Calculated properties

Crystal, Symmetry, Case, Theory, Remark, Result
tetragonal BiSn3In2Au4Sb2, I-42m, -, optB86b-vdW, doubtful: it includes the strain energy of another functional's geometry, ΔE_f -0.08 eV atom⁻¹
tetragonal ordered CdS0.2Se0.8, I-4, -, PET-OMAD-S (machine-learned potential), -, V/N 27.4 Å3/atom
rhombohedral Al5InP6, R3, fixed InGa5P6 cell, SCAN, -, computed smallest valence-to-conduction band gap at the same k-point 2.591 eV
HgZn3S3Se, R3m, -, Stillinger-Weber (force field), -, lowest Γ-point phonon frequency excluding acoustic modes (imaginary reported as negative) 45.31 cm-1